Computed values

When perovskite BaTiO₃:Bi,Na (1 Bi_Ba + 1 Na_Ba per 8 f.u.) (lowest-energy arrangement identified, zero stress, space group Cm (No. 8)) is calculated with r²SCAN+rVV10 (remark: not checked against measurements; functionals give different space groups), the average bond length at the Ba sites is 2.814 Å, the smallest nearest-neighbor distance around Ba is 2.699 Å, the effective CN of Ba atoms is 11.7, the greatest distance of any Ba atom from its ideal site is 0.20 Å, the average bond length at the Bi sites is 2.363 Å and the smallest nearest-neighbor distance around Bi is 2.302 Å.